product complex of the gas-phase ligand exchange BH(CH3)2 + BH3 → BH2CH3 + BH2CH3, singlet spin state
functional: ωB97X-D3(BJ)
B-C bond length (bond that breaks during the reaction): 2.95 Å
Mayer bond order (MBO) of the B–C bond cleaved during the reaction: 0.00
B-H bond length (bond that breaks during the reaction): 1.32 Å
Mayer bond order (MBO) of the B–H bond cleaved during the reaction: 0.47
B-H bond distance (bond that forms during the reaction): 1.32 Å
Mayer bond order of the new B–H bond made by the reaction: 0.47